First-principles data

r²SCAN+rVV10 run on Gd3YO6 (space group R-3), (14-50) facet finished: surface energy = 1.56 J m⁻²
G₀W₀@r²SCAN (with r²SCAN's spin-orbit coupling added) run on Ga3SiCN3 (space group Pm) finished: computed minimum direct band gap (G0W0+SOC) = 4.11 eV, computed G0W0+SOC direct–fundamental gap difference = 0.00 eV